r2SCAN meta-GGA run on GdPt2Cd5 intermetallic (Immm) (remark: the magnetic order is undecided) finished: magnetic moment = 0.0 μ_B/atom
r2SCAN meta-GGA run on PdAuSb4 (palladium gold antimonide) (Amm2) finished: density = 8.64 g cm⁻³, energy above the lowest-energy combination of other phases = 102 meV per atom, cohesive energy of the solid = 3.06 eV/atom, Fermi-level density of states = 0.43 per eV per atom
r2SCAN+U run on Cr8O21 (chromium oxide) (P1) finished: largest local moment = 2.33 Bohr magnetons, net magnetization = 0.00 T, FM stabilisation energy against the most favourable competing order = -3 meV per magnetic atom
r2SCAN meta-GGA run on Mg4ZnO5 (magnesium zinc oxide) (I4/m) finished: shear modulus of elasticity = 120.4 GPa, Young's modulus = 293 GPa
HSE06 hybrid DFT run on KMgAs (potassium magnesium arsenide) (P4/nmm) finished: computed band gap E_g = 1.9 eV
r2SCAN+U run on BaPbLaFeO6 (P-1) finished: largest local moment = 3.95 Bohr magnetons, net magnetization = 0.00 T, FM stabilisation energy against the most favourable competing order = -66 meV per magnetic atom
DFT (PBE) run on LiTaIrAl intermetallic (F-43m) finished: mean atomic volume = 15 Å³ per atom
r2SCAN meta-GGA run on Li2AgB2 (P-6m2) finished: density = 4.05 g cm⁻³, energy above the lowest-energy combination of other phases = 50 meV per atom, cohesive energy of the solid = 3.85 eV/atom, Fermi-level density of states = 0.17 per eV per atom
DFT (PBE) run on VMoC2 (vanadium molybdenum carbide) (P6_3/mmc) finished: largest local moment = 0.41 Bohr magnetons, net magnetization = 0.00 T, unsigned degree of spin polarisation at E_F = 0.0 %, FM stabilisation energy against the most favourable competing order = -9 meV per magnetic atom
r2SCAN+rVV10 run on (NH4)2CoCl6 (I4/m) finished: magnetic moment = 0.0 μ_B/atom
r2SCAN meta-GGA run on Ni3Se2S (Cm) finished: density = 6.61 g cm⁻³, energy above the lowest-energy combination of other phases = 26 meV per atom, cohesive energy of the solid = 4.03 eV/atom, Fermi-level density of states = 0.36 per eV per atom
r2SCAN meta-GGA run on Y2FeSi2 (yttrium iron silicide) (C2/m) finished: largest local moment = 2.38 Bohr magnetons, net magnetization = 0.00 T, unsigned degree of spin polarisation at E_F = 0.0 %, FM stabilisation energy against the most favourable competing order = -63 meV per magnetic atom
r2SCAN meta-GGA run on NiSi (nickel silicide) (Pmmn) finished: magnetic moment = 0.0 μ_B/atom
r2SCAN meta-GGA run on TiCoRuGa (F-43m) finished: magnetic moment = 0.0 μ_B/atom
r2SCAN meta-GGA run on ThIrSb (thorium iridium antimonide) (F-43m) finished: computed band gap E_g = 0.5 eV
r2SCAN+rVV10 run on EuCdSb2 (I4/mmm) finished: largest local moment = 6.85 Bohr magnetons, net magnetization = 0.00 T, unsigned degree of spin polarisation at E_F = 0.0 %, FM stabilisation energy against the most favourable competing order = -15 meV per magnetic atom
r2SCAN meta-GGA run on TaW2N2 (tantalum tungsten nitride) (P6_3/mmc) finished: mean atomic volume = 12 Å³ per atom
HSE06 hybrid DFT run on BaThTa2O8 (I-4) finished: computed band gap E_g = 6.0 eV
r2SCAN meta-GGA run on LuTiSi (lutetium titanium silicide) (P4/nmm) finished: mean atomic volume = 20 Å³ per atom
r2SCAN meta-GGA run on K3Sc2GaO6 (C2/m) finished: magnetic moment = 0.0 μ_B/atom
r2SCAN meta-GGA run on CsZr2Se6 (Immm) finished: E_f = -1.4 eV/atom
r2SCAN+rVV10 run on CaSb2Br2 (R-3m) finished: E_f = -1.3 eV/atom
r2SCAN linear response, Monte Carlo run on V2OTe2 (I4/mmm) finished: T_N (linear response) = 530 K
r2SCAN meta-GGA run on NiCrS2Cl (Pnma) finished: mean atomic volume = 17 Å³ per atom
r2SCAN+rVV10 run on Y2SiIBr (P3m1) finished: E_f = -1.5 eV/atom
r2SCAN meta-GGA run on CaBeF4 (calcium beryllium fluoride) (I4_1/amd) finished: high-frequency dielectric constant ε_∞ (r2SCAN) = 2.02
r2SCAN+U+rVV10 run on rutile MoO2 (P42/mnm) finished: computed band gap E_g = 0.0 eV
r2SCAN+rVV10 run on PtSi2As2 (C2) finished: shear modulus of elasticity = 82 GPa, Young's modulus = 202 GPa
r2SCAN meta-GGA run on Li4AlSbO6 (C2) finished: mean atomic volume = 9 Å³ per atom
HSE06 hybrid DFT run on BaPtH6 (R-3m) finished: computed minimum vertical gap between the valence and conduction bands = 4.09 eV
r2SCAN meta-GGA run on GdPtSi (P-6m2) finished: density = 10.31 g cm⁻³, energy above the lowest-energy combination of other phases = 34 meV per atom, cohesive energy of the solid = 5.98 eV/atom, Fermi-level density of states = 0.66 per eV per atom
r2SCAN+U+rVV10 run on Tl2NiFeCl6 (thallium nickel iron chloride) (P4/mmm) finished: magnetic moment = 0.0 μ_B/atom